Mg₂TaN₃ in C2/c was studied in r²SCAN+SOC (remark: doubtful: it includes the strain energy of another functional's geometry), where its formation energy equals -1.32 eV/atom.